Simulation summary

- O vacancy close to the Si(001)/SiO2 interface, 0.0 Å into the Si from interface 1, total charge 0, reaction: Si-Si + NH3 → Si-NH2 + H-Si: HSE06 (remark: one path at one site in one model; the bonds that change differ from those named; may include a change elsewhere in the stack; not checked against measurements) initial-state energy relative to the isolated neutral site and gas-phase NH3 -0.06 eV, final-state energy on the reaction path, measured from the unreacted neutral site and isolated NH3 0.52 eV